Simulation summary

We ran GGA-PBEsol on GdCoPbSi₂ [Aem2, no. 39] (at a pressure of 7.5 GPa) and found that its longest Gd–X distance (X = first-shell neighbor) is 3.388 Å and its volume change is -6.413 %.